Calculated properties

Q: What does transition-state theory on r2SCAN+rVV10 give for the etch step (*Ge)2(*GeH)SiF + HF(g) → (*Ge)(*GeH)SiF2 + *GeH (HF breaking the Si-Ge back bond) on dimerized Si₀.₅Ge₀.₅(100)-(2×1) with all dimer atoms singly capped by hydrogen (cleavage of the 2.39 Å bond of the Si initially coordinated by F at 1.61 Å and Ge at 2.38, 2.39 and 2.45 Å, cell area 1.22 nm²) (remark: this method missed its lab check on barriers; one random arrangement of the alloy)?
A: The log10 of the forward rate per vacant site (s⁻¹) from the gas at a reactant partial pressure of 1 Torr and 25 °C is -14.5, the log10 of the forward rate per vacant site (s⁻¹) from the gas at a reactant partial pressure of 1 Torr and 250 °C is -7.0, the log10 of the forward rate per vacant site (s⁻¹) from the gas at a reactant partial pressure of 1 Torr and 600 °C is -2.9, the log₁₀ of the surface reaction rate constant k (s⁻¹) from the adsorbed state at 25 °C is -10.9, the log₁₀ of the surface reaction rate constant k (s⁻¹) from the adsorbed state at 250 °C is -1.0 and the log₁₀ of the surface reaction rate constant k (s⁻¹) from the adsorbed state at 600 °C is 4.2.

Task: estimate the transition-state theory on ωB97M-V//r2SCAN+rVV10 with a CCSD(T) cluster correction result for the etch step (*O)2(*SiH)SiF + HF(g) → (*O)2SiF2 + *SiH2 (HF breaking the Si-Si dimer bond; O inserted in two of its back bonds) on Si(100)-(2×1), with one H on each dimer atom (1.18 nm² cell) (remark: r2SCAN+rVV10 missed its lab check on barriers).
Answer: base-10 logarithm of the forward rate per unoccupied site in s⁻¹, from the gas at 1 Torr, 25 °C -23.7, base-10 logarithm of the forward rate per unoccupied site in s⁻¹, from the gas at 1 Torr, 250 °C -12.3, base-10 logarithm of the forward rate per unoccupied site in s⁻¹, from the gas at 1 Torr, 600 °C -6.1, log10 k (k in s⁻¹) at 25 °C, starting from the adsorbed state -18.0 and log10 k (k in s⁻¹) at 250 °C, starting from the adsorbed state -5.2